* TiSeTe, 2D slab: DFT-HSE06 calculated smallest direct gap 1.048 eV
* CdI2 (cadmium iodide), 2D slab, -1.5% biaxial strain in its plane: HSE06@PBE valence band maximum below the vacuum level 6.70 eV
* stannite copper cadmium germanium selenide in I-42m, -1.5% biaxial strain in the (110) plane: PET-OMAD-S (machine-learned potential) strain energy 3.306 meV atom⁻¹, mean biaxial stress (tension positive) -1.563 GPa
* wurtzite magnesium oxide in P6_3mc, -0.8% uniaxial strain along [11-20]: MACE-MPA-0 (machine-learned potential) strain energy 0.336 meV atom⁻¹, σ_uniaxial (tensile > 0) -1.114 GPa
* Ir3CoAl6 in P3m1: PET-OMat-S (machine-learned potential) min. optical phonon freq. at Γ (imag. as negative) 68.58 cm-1
* MgSr2TeO6 in P4/mmm: HSE03 calculated smallest direct gap 0.560 eV
* SiC2 (silicon dicarbide) in P-3m1: DFT-PBE volume 9.3 Å³ per atom
* SnPbSi6 in P-42m: DFT (LDA) B_0 76 GPa
* Sr2LaTaO6 in R-3: DFT-PBEsol ε_s 41.9; vs experimental value: Sr(La0.5Ta0.5)O3 (alloy, P21/c): static permittivity = 27.1 (ceramic, at 8.4 GHz)
* La2Se2HI in Pmm2, +2% biaxial strain in the (100) plane, other dimensions held: PET-OMat-S (machine-learned potential) strain energy 3.345 meV atom⁻¹, mean biaxial stress (tension positive) 0.847 GPa
* In4Se3S, 2D slab, +4% biaxial strain in its plane: HSE06@PBE calculated smallest direct gap 1.502 eV
* CdCl2 (cadmium chloride), 2D slab: SCAN min. optical phonon freq. at Γ (imag. as negative) 106.2 cm-1
* W3MoO12 in P4, -3.6% biaxial strain in the (100) plane: AM05 (remark: doubtful) orientationally averaged effective hole mass (harmonic average) 1.788 m_e
* Na5InGe2 in P2_1/m: MACE-MPA-0 (machine-learned potential) min. optical phonon freq. at Γ (imag. as negative) 38.67 cm-1
* rutile magnesium fluoride in P4_2/mnm: DFT-PBEsol B_0 98 GPa; vs experimental value: bulk modulus = 101 GPa (TiO2 type)
* VAl3O6 in R3, +2% biaxial strain in the (0001) plane: mBJ net magnetization 0.20 μB per atom
* Sc5InN6 in C2/m: MACE-MPA-0+D3(BJ) (machine-learned potential) min. optical phonon freq. at Γ (imag. as negative) 130.1 cm-1
* Hf2NbTiO8 in Pmm2: DFT (LDA) mass density 8.537 g/cc, avg. NN distance r_NN 2.001 Å, unit-cell parameter a 3.484 Å, lattice parameter b 6.966 Å, length of lattice vector c 5.016 Å, average of the 8 shortest interatomic distances from the Nb site 2.129 Å
* L10 PtMn, at 10 GPa, started as Cmmm: LAK (remark: doubtful: it includes the strain energy of another functional's geometry) relative enthalpy ΔH (vs. CsCl-type) -1.730 meV atom⁻¹
* ZrNbCN in R3m: DFT-PBEsol unit-cell parameter a 3.185 Å, length of lattice vector c 15.67 Å, mass density 7.604 g/cc, avg. NN distance r_NN 2.233 Å, shortest Nb–X distance (X in the first shell) 2.204 Å, longest Nb bond length in the first coordination shell 2.253 Å
* Ge2ZrTiO6 in Pmm2, at 3 GPa: DFT-PBE calculated bandgap 1.55 eV
* HfZrSi2O8 in I-4: MACE-MPA-0+D3(BJ) (machine-learned potential) formation energy -3.34 eV atom⁻¹
* CdZnTe2 in R3m, -3.6% biaxial strain in the (0001) plane, other dimensions held: DFT-PBE electron band mass 0.07 m_e
* Hf2V3Ge in P6_3/mmc: DFT-PBE formation energy -0.28 eV atom⁻¹